Simulation summary

When stannite Cu2ZnSiTe4 in #121 (-1.5% [110] uniaxial strain) is calculated with HSE06 (remark: doubtful: the cell isn't fully relaxed), the volume per atom is 26 Å^3/atom.
When tetragonal ordered Ta2Ge0.5Si0.5 in #97 is calculated with PET-OMat-S (machine-learned potential), the volume per atom is 17 Å^3/atom.